1. amorphous Al2O3 surface bearing 7.2 OH groups per nm², full inhibitor layer of trimethylamine (bound by NMe3 → NMe3*), 1.11 nm² supercell, coverage of 0.9 molecules/nm²: transition-state theory on r²SCAN+rVV10 (remark: this method missed its lab check on layers' densities and losses; another form might fill its gaps; one patch of a glass that a learned potential made; the slab has a lower form; this layer may not form) log10 k_des (k_des in s⁻¹) for desorption of the intact molecule at 150 °C 2.5, log10 k_des (k_des in s⁻¹) for desorption of the intact molecule at 250 °C 5.3, log10 k_des (k_des in s⁻¹) for desorption of the intact molecule at 350 °C 7.3, log10 k_des (k_des in s⁻¹) for desorption of the intact molecule at 450 °C 8.6
2. GaCl3 adsorbed on bare NiAl(110), coverage 1.08 per nm², intact: rev-vdW-DF2 (remark: the same calculation in r2SCAN+rVV10 missed its lab check; counts from the monomer, though the vapour can be largely dimers; at best metastable, as a reacted form is lower in r2SCAN+rVV10) binding energy to the surface (negative if bound) -2.07 eV
3. dissociation of adsorbed MoOCl4 into adsorbed MoOCl3 and Cl on O-covered, Si-terminated tetragonal MoSi2(112) (12.1 O nm⁻²), 1.24 nm² surface supercell: r²SCAN+rVV10//rev-vdW-DF2 (remark: the same calculation in rev-vdW-DF2 missed its lab check on clean surfaces' barriers; the layer has a lower arrangement that the search missed; the surface itself rearranges; may include a further rebuilding of the surface; any barrier to entering the layer is left out; the top lies below the separated reactants or products) E_TS − E(gas-phase reactant) -2.20 eV
4. Ti substituting for Sc at the Σ5 (210)[001] symmetric tilt grain boundary in L1_2-Al3Sc, 1 solute atom per 1.12 nm²: DFT-r2SCAN (remark: not checked against measurements) E_seg,min (from a substitutional site in bulk Al3Sc, negative if bound) -0.05 eV